Calculated properties

Compound & Case & Method & Remark & Reactant adsorption energy (negative if bound) [eV] & Energy of the separated products relative to the separated reactants [eV] & ΔE_rxn from isolated reactants to adsorbed products (before desorption) [eV] \\
\hline
α-cristobalite SiO2(101) surface with 4.9 NH2 groups per nm² & etch step (*O)SiF3 + H2O(g) → *OH + SiF3(OH)(g) (H2O breaking the last Si-O back bond; once the site has reacted with 2 HF), in-plane cell area of 1.63 nm² & HSE06-D3(BJ)//r2SCAN+rVV10 with a CCSD(T) cluster correction & not checked against measurements; the surface is metastable, as it has a lower form & -0.45 & 0.59 & -0.22 \\